Computed values

Sn in Fm-3m, (110) surface, 6.8 Å film | BLYP (remark: doubtful: it includes the strain energy of another functional's geometry) | surface energy: 0.01 J/m2; vs experiment: Sn (I41/amd): mean surface energy 0.68 J/m² (solid at melting point)
2H-cadmium(II) iodide | PBEsol+D3(BJ) | mean electron mass: 0.38 m_e
cubic AuSb2 (gold diantimonide) in Pa-3, #205, Li substituting for Au, 1-in-8 replacement | SevenNet-l3i5 (machine-learned potential) | substitution energy: -0.25 eV
zinc-blende CuCl in F-43m, (110) surface, 11.5 Å film | DFT (LDA) (remark: doubtful: it includes the strain energy of another functional's geometry) | surface energy: 0.20 J/m2
Zn4S3Te in P3m1 | PET-OMat-S (machine-learned potential) | lowest optical phonon at the zone centre (negative if imaginary): 41.38 cm⁻¹
orthorhombic Ag2PdO2 in Immm, #71, (010) surface, slab thickness = 9.1 Å | DFT-PBE | surface energy: 0.69 J/m2
rhombohedral InBP2 in R3m, #160, neutral In-site vacancy, pure-element reservoirs, 28-atom supercell | PET-OMAD-S (machine-learned potential) | defect formation energy: -0.32 eV
monoclinic FeNbSe4 in Cm, #8, sheet, 5-layer stack | PBE+D3(BJ) (remark: doubtful) | density of states at the Fermi level: 0.313 states/eV per atom
hexagonal Ta2Nb3P5 in P-6m2, #187 | DFT-PBEsol | lattice constant a: 3.290 Å | lattice constant c: 16.58 Å
rhombohedral Ti2Te2P in R-3m, #166, sheet, 3-layer stack | DFT (LDA) | cleavage energy: 0.32 J/m2
rhombohedral InAlPSb in R3m, #160, neutral In-site vacancy, calculated in a cell of 28 atoms | DFT-HSE06 (remark: doubtful: the step to a band edge, which was taken from another method's bands, may not hold here) | calculated widest gap near the Fermi level: 0.920 eV | calculated gap between filled and empty levels: 0.000 eV
rutile VO2 in P42/mnm, (001) surface, 7.0 Å film | DFT-r2SCAN (remark: doubtful: it includes the strain energy of another functional's geometry) | surface energy: 1.65 J/m2